We ran r²SCAN ΔSCF on r²SCAN+rVV10 geometries on a Cl atom (bonded to Al) of intact adsorbed AlCl3 on distorted, bare (100) slab of cubic TaN (at a coverage of 0.65/nm²) (remark: not checked against measurements; the thin slab distorts; the surface is metastable, as it has a lower form; the slab is probably too thin, so it may be 0.4 eV off) and found that its Cl 2p3/2 XPS chemical shift referenced to Cl bonded to Al in the free AlCl3 molecule after addition of the adsorbate-free surface's work function is -2.79 eV, its initial-state contribution to the chlorine 2p3/2 chemical shift from chlorine bonded to aluminum in AlCl3 vapour, corrected by adding the adsorbate-free substrate's work function is -1.07 eV and its Cl 2p3/2 final-state shift (screening part only) vs. Al-bonded Cl in AlCl3(g), after adding the adsorbate-free surface work function is -1.72 eV.
When the recoil ejection of O from the surface of initially bare TiN(100), then modified (N replaced by O: 8.4 per nm²) (kick along the outward normal to the O atom, which has 5 O-Ti bonds to the surface and lies 0.18 Å below the highest atom, 0.71 nm² cell at 0 K) is calculated with r2SCAN, the mean length of its O-Ti bonds to the surface (before the kick) is 2.14 Å, the q(O) of the kicked atom (Bader partitioning, before recoil) is -1.43 e and the mean Bader charge ⟨q_Ti⟩ of its bonding partners before the recoil is 1.65 e.
When the removal of one surface atom as Cu(g) on Cl adsorbed on clean Cu(110), coverage 1.4 nm⁻² (surface unit cell of 0.72 nm²) is calculated with r²SCAN+rVV10 (remark: not checked against measurements; an upper bound), the lowest-energy removal cost among the sites examined, any ligands taken off the surface is 4.53 eV.
We ran LDA on antipolar Pbca-Hf0.5Zr0.5O2 with 3.12% of the host cations replaced by yttrium and 3.12% by tantalum (fully relaxed Hf15Zr15YTaO64 supercell, one special quasi-random structure) (remark: not checked against measurements) and found that its min(apc, bpc, cpc) is 4.972 angstrom, its median of the three pseudocubic lattice parameters is 5.021 angstrom and its largest of the three pseudocubic cell lengths is 5.195 angstrom.
We ran ωB97M-V/SMD//B3LYP-D4 on the aqueous reaction of water with the SiCN model cluster Si(CH3)(OH)2-NHSiH3 that breaks the Si–N bond (associative route in pure H₂O, 3 explicit waters in addition to the reactants) (remark: this method missed its lab check) and found that its Gibbs free energy of the reactant complex relative to the separated reactants at 25 °C is 18.3 kJ mol⁻¹, its G(adduct intermediate) − G(separated reactants) at 25 °C is 99.3 kJ mol⁻¹ and its Gibbs free energy change from the separated reactants to the product complex at 25 °C is -16.5 kJ mol⁻¹.
We ran optB88-vdW//r²SCAN+rVV10 on tetrakis(dimethylamido)hafnium adsorbed on a full inhibitor layer of methoxytrimethylsilane (bound by SiMe3(OMe) → SiC4H11O* + ½ H2; 2.5 per nm²), less one molecule per cell, on bare Ru(0001) (1.57 nm² cell) (remark: not checked against measurements) and found that its E_ads of the molecule (negative = bound) is -1.13 eV.
When the aqueous cleavage of the Ge-Ge bond of GeH2(GeH3)-GeH3 (a cluster model of germanium) by HO2⁻ (keeping its O-O bond) (microsolvated by 3 additional H2O, c(etchant) = 1 mol/L, direct path without an adduct) is calculated with PBE0-D3(BJ)/SMD//B3LYP-D4 (remark: this method missed its lab check; no saddle was found, so a constrained structure stands in for it; a structure keeps a stray imaginary mode), the G(TS1) − G(separated reactants) for Ge-O formation and Ge-Ge cleavage at 25 °C is 102.9 kJ mol⁻¹.
We ran r²SCAN+rVV10 on tetragonal (P42/nmc) HfO2 with Si on 12.5% of the cation sites, with the dopants filling adjacent cation planes in turn, normal to the polar phase's b axis (stress-free, Hf28Si4O64 cell) (remark: not checked against measurements) and found that its bulk modulus K (VRH) is 221 GPa and its Hill-averaged shear modulus is 67 GPa.
We ran rev-vdW-DF2 on r²SCAN+rVV10 geometries on one H2 molecule in SiO2 in non-crystalline form (at one supercell's bottleneck, ringed by 7 Si and 7 O atoms and centred 2.05 Å from the nearest atom of the empty host, with a closest H–O contact of 2.40 Å) (remark: not checked against measurements; a learned potential made the glass) and found that its permeation energy barrier ΔE_perm (top of the easiest pathway through the glass, with the free gas as zero) is 0.32 eV and its diffusion barrier (highest point on the lowest-barrier path through the glass, relative to the lowest-energy site) is 0.45 eV.
When the C_Si–N_i complex in diamond cubic silicon (charge 0, C1 symmetry, local vibrational mode: the highest of 5) is calculated with HSE06 at r²SCAN's lattice, the harmonic wavenumber for a supercell of 64 lattice sites with single-k-point sampling is 872 1/cm.
When the reaction WOF4* + H* → WOF3* + HF* on W(110) is calculated with optB88-vdW//rev-vdW-DF2 (remark: the same calculation in rev-vdW-DF2 missed its lab check; the saddle is only one stage's, and another may be higher; a lower path, on which other bonds change too, may exist; DFT didn't follow the whole path), the activation barrier with respect to the separately adsorbed reactants is 2.11 eV.
We ran scalar-relativistic MP2 on an isolated pair of neutral C and Ar atoms (lowest electronic state found, relative to the separate atoms) (remark: not checked against measurements) and found that its interatomic potential energy U(r) at r = 1.4 Å is 4.326 eV, its interatomic potential energy U(r) at r = 1.5 Å is 2.957 eV, its interatomic potential energy U(r) at r = 1.6 Å is 2.072 eV, its interatomic potential energy U(r) at r = 1.8 Å is 1.056 eV, its interatomic potential energy U(r) at r = 2 Å is 0.529 eV and its interatomic potential energy U(r) at r = 2.2 Å is 0.242 eV.
When an O atom (bonded to 2 In and 1 Ga; to 3 In and 1 Ga without the defect; 1.79 Å from the defect) at an O vacancy (charge +2; the missing O was bonded to 1 In, 1 Ga and 2 Zn; nearest metals Zn at 2.1 Å, Zn at 2.2 Å, Ga at 2.2 Å, In at 2.3 Å and Ga at 2.9 Å) in amorphous InGaZnO4 (cooled at 3 K/ps) is calculated with LAK on r²SCAN geometries (remark: such values missed their lab check; a learned potential made the glass), the C_Q(¹⁷O) is 4.61 MHz.
When the reaction NH3* → NH2* + H* on Mo(110) precovered with 6.2 Br per nm² (1.12 nm² cell) is calculated with rev-vdW-DF2 (remark: this method missed its lab check on clean surfaces' barriers; any barrier to entering the layer is left out), the apparent activation barrier, referenced to the gas-phase reactant is -0.11 eV.
When the reaction SiH2Cl2* → SiH2Cl* + Cl* on Co/Si-terminated CoSi(100) precovered with 8.5 Cl per nm² (1.17 nm² surface supercell) is calculated with r²SCAN+rVV10//rev-vdW-DF2 (remark: the same calculation in rev-vdW-DF2 missed its lab check on clean surfaces' barriers; the layer rearranges into a higher form than its reference, and a lower one may exist; the slab's lower magnetic state isn't used; it binds differently on the clean surface), the difference in gas-referenced transition-state energy between the covered and clean surfaces (covered − clean) is 3.61 eV.
When an N atom (in H3N2; bonded to H and N, and to 2 Ir of the surface) of the adsorbed product of the step N2H4 → NHNH2* + H* (N2H4 dissociates at a bond to H) on bare Ir(111) (coverage 0.98 per nm²) is calculated with PBEsol ΔSCF on r²SCAN+rVV10 geometries (remark: not checked against measurements; the product may have lower forms), the vacuum-referenced N 1s binding-energy shift (work function of the adsorbate-free surface added) vs. gas-phase N2H4 (N bonded to 2 H and N) is -0.52 eV.
We ran PBEsol on polar orthorhombic (Pca21) ZrO2 with Ti on 12.5% of the cation sites ((001) film at 0% biaxial strain, one quasi-random Zr28Ti4O64 cell) (remark: not checked against measurements) and found that its a lattice parameter is 5.241 angstrom, its lattice constant b is 5.007 angstrom and its lattice constant c is 5.044 angstrom.
We ran r²SCAN+rVV10 on La-substituted polar orthorhombic Hf0.75Zr0.25O2 with La on 6.25% of cation sites and 1.56% of the O sites vacant to compensate it (fully relaxed Hf23Zr7La2O63 supercell, one special quasi-random structure) (remark: not checked against measurements) and found that its a lattice parameter is 5.272 angstrom, its lattice constant b is 5.055 angstrom and its lattice constant c is 5.098 angstrom.
When the etch step HF(g) → F (on 1 Pt) + H (on 1 O) (HF splitting its H-F bond, starting over Pt and O) on Pt(111), with a quarter layer of O in fcc hollows (2×2) (1.07 nm² cell) is calculated with RPBE//r²SCAN+rVV10 (remark: not checked against measurements; its electronic state is in doubt), the Ea from the adsorbed state is 0.38 eV, the transition-state energy relative to the separated reactants is 0.42 eV, the activation barrier in the reverse direction is 0.12 eV and the overall activation energy, taken as the largest climb from any state to a later one is 0.42 eV.
When Al on Hf's site paired with one Hf vacancy in HfAl (Cmcm) is calculated with PBEsol + transition-state theory with r²SCAN vibrations (remark: the same calculation in r2SCAN missed its lab check on diffusion in compounds; its lowest form is Al vacancy plus 2 × Al on Hf's site; a lower path may exist), the log₁₀ of the defect's own diffusivity parallel to c (cm²/s, not multiplied by defect concentration) at 300 °C is -18.7.
When gaseous CH2Br⁻ (singlet, anion of: bromomethyl radical) is calculated with ωB97X-D3(BJ), the harmonic wave number ν̃ of vibration 1 of 6 in order of increasing energy is 409 1/cm, the harmonic wave number ν̃ of vibration 2 of 6 in order of increasing energy is 1021 1/cm, the harmonic wave number ν̃ of vibration 3 of 6 in order of increasing energy is 1029 1/cm, the harmonic wave number ν̃ of vibration 4 of 6 in order of increasing energy is 1396 1/cm, the harmonic wave number ν̃ of vibration 5 of 6 in order of increasing energy is 2929 1/cm and the harmonic wave number ν̃ of vibration 6 of 6 in order of increasing energy is 2994 1/cm.
We ran PBE0-D3(BJ) on the gas-phase reaction CoF2 + SiH4 → CoHF + SiH3F (remark: not checked against measurements) and found that its reaction enthalpy ΔHr at T = 298 K is -5.4 kJ mol⁻¹ and its ΔrS(298 K, 1 bar) is 16 J/(mol K).
We ran RPBE//r²SCAN+rVV10 on the reaction BH3(g) → BH2* + H* (dissociative adsorption) at the two atoms of one dimer (bare Si and bare Si) on adsorbate-free Si(001)-(2×1) with one Ge atom immediately below the reaction site (surface cell area 2.36 nm²) (remark: not checked against measurements) and found that its E_ads before reaction (negative = bound) is -1.62 eV and its reaction energy relative to the separated reactants is -1.61 eV.
When an O atom (bonded to 4 In; to 3 In without the defect; 2.99 Å from the defect) at interstitial H (charge -1; as a hydroxyl; nearest metals In at 2.6 Å, In at 2.7 Å, In at 2.7 Å, In at 3.2 Å and In at 3.2 Å) in am-In2O3 is calculated with LAK on r²SCAN geometries (remark: such values missed their lab check; a learned potential made the glass; it may ionize in a larger cell; metals trap two of the electrons, and in HSE06 such forms are almost never as stable as charge +1; includes a lasting rearrangement of the glass), the C_Q(¹⁷O) is -2.12 MHz.
We ran scalar-relativistic LDA on an isolated system of one neutral molybdenum atom and one neutral thallium atom (energies in the center-of-mass system, collision at zero impact parameter, lowest state found) (remark: not checked against measurements) and found that its minimum interatomic separation R_min in a collision at 300 eV is 0.984 angstrom, its minimum interatomic separation R_min in a collision at 1000 eV is 0.741 angstrom and its minimum interatomic separation R_min in a collision at 3000 eV is 0.541 angstrom.
When an unsupported 2-cation-layer (111) slab cleaved from ferroelectric o-ZrO2 (Pca21) (c is the polar axis, no adsorbates, in-plane lattice allowed to relax, areas and surface polarity labels refer to the as-cut slab) is calculated with r²SCAN+rVV10 (remark: not checked against measurements), the energy of the uncleaved crystal above the bulk monoclinic phase (space group P21/c) is 34.8 meV per cation.
When randomly placed Si vacancies in tantalum disilicide (P6222) (Si-site fraction 5%, overall site fraction 3.2/100, no phonons, direction-averaged) is calculated with LDA + Kubo-Greenwood on PBEsol geometries (remark: not checked against measurements), the electrical resistivity in the T → 0 limit is 106 uOhm cm and the residual resistivity per unit defect concentration is 33 μΩ cm per % of sites.
We ran transition-state theory on r²SCAN+rVV10 on the reaction Si-C + NH3 → Si-NH2 + H-C of one molecule with one Si-C bond in hydrogenated amorphous silicon carbonitride (SiCN:H) with 21% H (modelled as Si46N32C26H28) (at one 1.96 Å bond picked for a low transition state, with the attacked Si bonded to 1 H and 3 C, and the leaving C to 4 Si at angles of 87°, 99° and 117° to the bond) (remark: not checked against measurements; the glass is a bond-switching model; other bonds change too; the highest of 2 saddles; rough, as the saddle's unstable mode wasn't resolved; no tunnelling or back reaction) and found that its log10 prefactor (s⁻¹, incl. ZPE term, 25 °C) is 10.2, its log10 prefactor (s⁻¹, incl. ZPE term, 400 °C) is 10.4 and its log10 prefactor (s⁻¹, incl. ZPE term, 900 °C) is 10.4.
We ran RPBE on r²SCAN+rVV10 geometries on one Y atom on free-standing nanoporous graphene with a H-terminated one-ring pore (6 C atoms removed, 6 rim atoms each bonded to one H) (remark: the same calculation in r2SCAN+rVV10 missed its lab check) and found that its adsorption energy at the most stable site, relative to the isolated atom (positive = bound) is 1.51 eV, its saddle-point energy for permeation relative to the free atom is -0.39 eV, its most favorable site energy, adatom on the perfect sheet as reference is -0.56 eV and its saddle-point energy for permeation through the sheet, relative to an adatom on the pristine sheet is 0.56 eV.
When an As dangling bond (backed by two Ga) near the interface of Al2O3 on As-terminated GaAs(001) (0.7 Å into the GaAs from interface 1, the upper As-terminated (001) face of GaAs against Al2O3) is calculated with HSE06 (remark: one site in one model; this method failed its lab check on Si and SiC), the +1/-1 CTL relative to the GaAs VBM is 0.86 eV.
We ran r²SCAN-D4//ωB97X-D3(BJ) on the gas-phase reaction CH3C(O)OH + Si(OH)(OSiH3)3 → H2O + Si(OSiH3)3(OC(O)(CH3)) (second reactant: a molecular model of a lone silanol; surface modeled: silica) (remark: not checked against measurements) and found that its enthalpy change of the reaction at 298 K is 0.1 kJ mol⁻¹.
We ran PBEsol (partly with r²SCAN force constants) + T-matrix and Boltzmann transport on the point defect B_C in 3C-silicon carbide (F-43m) (defects of charge -1, ignoring scattering from mobile carriers) (remark: the same calculation in r2SCAN missed its lab check on dopants that give free carriers; the defect's scattering is probably a little low; the change in the bonds probably reaches beyond the atoms calculated) and found that its defect density required to reduce the lattice thermal conductivity by 10% at room temperature is 8.2e+19 cm⁻³.